First-principles data

Compound & Space group & System & measured & Method & Work function Φ [eV] \\
\hline
Y6S5 (1 0 -1) & C2/m, #12 & terminated by Y6S5 over Y6S5 & - & r2SCAN & 2.5 \\
mayenite electride (Ca6Al7O16) & - & (2 1 1) surface, terminated by O over O and Ca & Ca6Al7O16 (C12A7 electride, I-43d): work function 2.4 eV & r2SCAN & 3.3 \\
CdIn2SnAs4 (0 0 1) & I-42m, #121 & terminated by CdSn over 2 As & - & r2SCAN+rVV10 & 4.3 \\
padmaite (BiPdSe) & - & (1 1 1) surface, terminated by 3 Se over 3 Bi & - & r2SCAN & 5.3 \\
Tb4FeGa12 (1 0 0) & Im-3m, #229 & terminated by Ga over Tb4Ga2 & - & r2SCAN & 3.4 \\
Y2Co17 (01-12) & R-3m, #166 & terminated by 2 Co over YCo & - & r2SCAN & 3.9 \\
Cu4CdZnSn2S8 & P-42m & (102) surface, ending in half a plane of S over Cu2ZnSnS2 & - & r2SCAN & 5.5 \\
Pt4B3 (1 0 0) & C2/c, #15 & terminated by B over Pt & - & r2SCAN & 5.3 \\
Ti8S3 (1 0 0) & C2/m, #12 & terminated by Ti over Ti and Ti & - & r2SCAN & 3.8 \\
Sc4BBi2 (1 0 3) & I4/mmm, #139 & terminated by Bi over Sc & - & r2SCAN & 3.9 \\
Y4Si3 (1 0 0) & I-43d, #220 & terminated by 2 Y over 2 Si & - & r2SCAN & 3.1 \\
BaAl2Si2 (0 0 1) & Cmcm, #63 & terminated by Si over Al & - & r2SCAN & 4.2 \\